{"compound": "GaN(0001) with NH2 on three of every four top Ga atoms and NH3 on the fourth, with adsorbed CO2", "system": "coverage 0.95 per nm², intact", "method": "r2SCAN+rVV10", "remark": "the slab has an unscreened polarization field; at best metastable, as a reacted form is lower in r2SCAN+rVV10", "surface deformation energy [eV]": 0.01, "adsorbate strain energy (distortion/interaction analysis) [eV]": 0.00, "E_int between the deformed adsorbate and surface [eV]": -0.25, "nonlocal vdW term of the adsorption energy [eV]": -0.12, "change in zero-point vibrational energy on adsorption [eV]": 0.01, "highest harmonic vibrational frequency of the adsorbate [1/cm]": 2403}